r2SCAN predicts that B2O6PoSr (space group R-3, #148) has an effective mass of holes in the a–b plane of 3.1 mₑ and a m_h* along c of 3.9 mₑ. r²SCAN+rVV10 predicts that Na2CaZn2Se4 (space group C2/m) has a b-axis hole effective mass of 0.35 mₑ, a hole effective mass at 6 degrees from the crystallographic c direction of 0.83 mₑ and a hole effective mass at 6 degrees from the direction perpendicular to the bc plane of 6.8 mₑ. r²SCAN+U predicts that MnO6RhTa (space group P42nm, #102) has an effective mass of holes in the a–b plane of 3.7 mₑ and a m_h* along c of 30 mₑ. r²SCAN+rVV10 gives C22H14O3 (space group P-1) an effective hole mass along a direction 8 degrees from the crystallographic b axis of 4.6 mₑ and an effective mass of holes at an angle of 13° to [10−1] of 24 mₑ.